Computed values

As measured, Sn (Fd-3m) has a Debye temperature of 210 K (gray). As measured, Sn (I41/amd) has a Poisson's ratio of 0.34 (polycrystal, rolled) and a transverse speed of sound of 1.67 km/s (293 K, isotropic solid). As measured, Sn (body-centred tetragonal, I41/amd) has a Knoop hardness of 7 kgf/mm². As measured, Sn (phase not stated) has a longitudinal speed of sound of 3.32 km/s (bulk (plate) velocity).
Q: What does PBEsol give for α-elemental tin?
A: The ν_VRH is 0.279, the empirically estimated Vickers hardness is 3.324 GPa, the longitudinal wave velocity of the polycrystalline aggregate is 3.557 km/s, the polycrystalline transverse sound velocity is 1.968 km/s and the ΘD (elastic) is 200.2 K.

Task: estimate the PBEsol result for A15 Zr3Sn.
Answer: ν_VRH 0.327, longitudinal wave velocity of the polycrystalline aggregate 4.739 km/s, polycrystalline transverse sound velocity 2.405 km/s and ΘD (elastic) 288.4 K

Q: What does SG4 give for RhPd7 (Fm-3m)?
A: The ν_VRH is 0.357, the longitudinal wave velocity of the polycrystalline aggregate is 5.013 km/s, the polycrystalline transverse sound velocity is 2.364 km/s and the ΘD (elastic) is 325.8 K.

Task: estimate the PBEsol result for Sr3PbO4 (Pm-3m) (on the lattice of Sr3CaO4).
Answer: ν_VRH 0.286, longitudinal wave velocity of the polycrystalline aggregate 5.395 km/s, polycrystalline transverse sound velocity 2.951 km/s and ΘD (elastic) 387.4 K

Task: estimate the PBEsol result for cubic NaBaZnSb (No. 216).
Answer: ν_VRH 0.297, longitudinal wave velocity of the polycrystalline aggregate 3.069 km/s, polycrystalline transverse sound velocity 1.650 km/s and ΘD (elastic) 176.7 K

Task: estimate the r2SCAN result for cubic TiB12 (No. 225).
Answer: ν_VRH 0.174, longitudinal wave velocity of the polycrystalline aggregate 12.77 km/s, polycrystalline transverse sound velocity 8.017 km/s and ΘD (elastic) 1336 K

Q: What does HSE06 give for cubic AuPbAs (No. 198)?
A: The ν_VRH is 0.410, the longitudinal wave velocity of the polycrystalline aggregate is 2.801 km/s, the polycrystalline transverse sound velocity is 1.093 km/s and the ΘD (elastic) is 128.4 K.

Q: What does rVV10 give for C10Br22 (P-1)?
A: The ν_VRH is 0.320.

Task: estimate the PBEsol result for orthorhombic Fe5Pt4Ni (No. 47).
Answer: ν_VRH 0.301, longitudinal wave velocity of the polycrystalline aggregate 5.066 km/s, polycrystalline transverse sound velocity 2.701 km/s and ΘD (elastic) 382.7 K

Q: What does PBEsol give for cubic RbYbBr3 (No. 221)?
A: The ν_VRH is 0.279, the longitudinal wave velocity of the polycrystalline aggregate is 2.982 km/s, the polycrystalline transverse sound velocity is 1.650 km/s and the ΘD (elastic) is 168.2 K.

Q: What does PBEsol give for TiMo (Fd-3m)?
A: The ν_VRH is 0.379, the longitudinal wave velocity of the polycrystalline aggregate is 5.741 km/s, the polycrystalline transverse sound velocity is 2.532 km/s and the ΘD (elastic) is 341.6 K.

Task: estimate the PBEsol result for orthorhombic WIr2Co (No. 40).
Answer: ν_VRH 0.279, longitudinal wave velocity of the polycrystalline aggregate 5.543 km/s, polycrystalline transverse sound velocity 3.068 km/s and ΘD (elastic) 428.4 K